Crystal	System	Theory	Remark	log10 of the rate constant of the forward reaction in s⁻¹ at 200 °C	log10 of the rate constant of the forward reaction in s⁻¹ at 300 °C	log10 of the rate constant of the forward reaction in s⁻¹ at 400 °C	log10 of the reverse reaction rate per site in s⁻¹ at unit coverages and 300 °C
the reaction BH3* → BH2* + H* on Mo(321) precovered with 3.0 (CH3)3CN per nm²	1.67 nm² cell	harmonic transition-state theory on rev-vdW-DF2	this method missed its lab check on clean surfaces' barriers; the layer rearranges into a lower form than its reference; the layer has a lower arrangement that the search missed; counts from the reactant's rearranged layer; the search may have missed a lower arrangement of the layer	13.0	13.1	13.1	6.8